Simulation summary

## monolayer MoSSe (Se side down) on Sb(01-12)
r2SCAN+rVV10 results
ideal work of separation (unrelaxed): 0.354 J m-2
work function Φ of the contact: 4.303 eV
vacuum level change (sheet-covered minus bare surface): 0.787 eV

## Sb-for-Ge/Si substitution at the NiSi₀.₅Ge₀.₅(101̄)/Si₀.₅Ge₀.₅(111) heterointerface, 2D concentration of 1.88×10¹⁴ atoms per cm²
HSE06 results
remark: a nearly equal site gives another shift; an idealized interface; the same calculation in r2SCAN failed its lab check
electron SBH: 0.43 eV
p-type Schottky barrier height: 0.49 eV

## a-SiO₂/largely crystalline HfO₂ stack with a dipole layer of InO_x
r2SCAN results
remark: a learned potential made the glass
threshold voltage shift ΔVth: -0.026 V
extra thickness: 2.366 Å
ΔE per cation vs. crystalline oxide: 0.322 eV

## InAlAs₂(001) covered by GdB₆
r2SCAN with HSE06 band edges results
remark: this method failed its lab check; 4f levels left out
Ec − EF at the interface: 0.14 eV
EF − Ev at the interface: 1.22 eV

## Ge–GaAs₀.₀₆₂₅P₀.₇₅Sb₀.₁₈₇₅ heterointerface (substrate: GaAs(110))
HSE06 with spin–orbit coupling results
VBO (Ge relative to GaAs₀.₀₆₂₅P₀.₇₅Sb₀.₁₈₇₅): 0.571 eV
calculated energy gap of Ge: 0.711 eV
calculated energy gap of GaAs₀.₀₆₂₅P₀.₇₅Sb₀.₁₈₇₅: 1.536 eV

## cubic ZrO₂(111) covered by CaCd₂Sb₂(0001)
r2SCAN+rVV10 with HSE06 band edges results
VBO (CaCd₂Sb₂ relative to ZrO₂): 4.30 eV
CBO (CaCd₂Sb₂ relative to ZrO₂): -0.12 eV

## PtSi on Si(111), with segregated O
r2SCAN results
interface energy per unit area: -0.22 J m-2

## Pr₀.₆Sc₀.₄O₁.₅/4H-SiC stack
dielectric-dependent PBE0 results
remark: a learned potential made the glass; 4f levels left out
calculated dielectric film band gap (Eg): 5.387 eV

## Pnma BaCu2S2(001) on P4/nmm LaCuOS(101)
r2SCAN+rVV10 results
work per unit area to separate the interface into two free surfaces: 1.47 J m-2
shortest interatomic distance across the interface: 2.00 Å
interface dipole potential step ΔV: 0.47 eV

## Hf₀.₈Si₀.₂O₁.₂₂N₀.₅₂/GaN stack
r2SCAN results
remark: a learned potential made the glass
ρ (insulator): 8.021 g cm⁻³
gate dielectric optical permittivity ε_opt: 4.433

## ZrMo₂(110) deposited on Au₂O₃(010)
r2SCAN+rVV10 results
remark: this method failed a lab check: work of separation
work per unit area to separate the interface into two free surfaces: 7.95 J m-2

## trigonal GeO₂(101̄0) covered by AlAs(110)
r2SCAN+rVV10 with HSE06 band edges results
VBO (AlAs relative to GeO₂): 2.96 eV
CBO (AlAs relative to GeO₂): -0.49 eV

## NiAl(110) bonded to CoSi₂(110)
r2SCAN+rVV10 results
reversible work per unit area to separate the interface into two free surfaces: 3.12 J m-2
Wad (capped at 2γ_metal): 3.12 J m-2
separation between the metal and substrate slabs: 1.99 Å

## Ce(001) bonded to YF₃(010)
r2SCAN+rVV10 results
separation between the metal and substrate slabs: 2.09 Å

## hexagonal Si₃N₄(0001) deposited on CoSi₂(111)
r2SCAN+rVV10 results
remark: an idealized interface; this method failed its lab check
relaxed-ion inverse interface capacitance: 0.4 m²/F
relaxed-ion EOT penalty: 0.1 Å

## Si(001)/SiO₂ interface with interstitial Fe, graded model, 2D concentration of 1.69×10¹⁴ atoms per cm²
r2SCAN results
remark: energies inside the insulator are largely the cost of charging the slab; an idealized interface; this method failed its lab check
ΔE (interstitial in Si bulk minus main interface site): -0.08 eV
energy difference, interfacial interstitial minus principal interface site: 0.00 eV
relative energy (O site in bulk-like SiO₂ vs. main interface site): 2.44 eV
energy of an interstitial in bulk SiO₂ relative to the main interface site: 2.87 eV